Formula	Space group	Functional	Result
In9Co2Sr	P6/mmm, no. 191	r²SCAN	bare plasma frequency ω_pl 3.03 eV; √⟨v_F²⟩ 6.32 ×10⁵ m/s; λ × ρ_0 36.5 ×10⁻¹⁶ Ω m²; smallest principal plasma frequency 2.84 eV; largest intraband plasma frequency 3.38 eV; resistivity scaling figure of merit ρλ for the best axis 29.4 ×10⁻¹⁶ Ω m²
Cd3Ir2H12	P1, no. 1	r2SCAN shifted to the HSE06 gap	long-wavelength refractive index 2.22; ε_inf 4.91; real refractive index (589 nm) 2.29; Δn (long-wavelength limit) 0.056; birefringence at 589 nm 0.065; Abbe number (ν_d) 24
La2Rh3GaSi4	P-4m2	r²SCAN	zz component of the La electric-field-gradient tensor in its principal axis system 6.26 ×10²¹ V/m²; lanthanum electric field gradient (EFG) asymmetry parameter 0.77; La quadrupolar coupling magnitude 31.2 MHz; highest nuclear quadrupole resonance frequency of lanthanum 6.27 MHz; zz component of the Ga electric-field-gradient tensor in its principal axis system -5.33 ×10²¹ V/m²; gallium electric field gradient (EFG) asymmetry parameter 0.00
NiMn2Si	I-4m2, no. 119	r²SCAN	average interband ε₂ between 800 and 2500 nm 30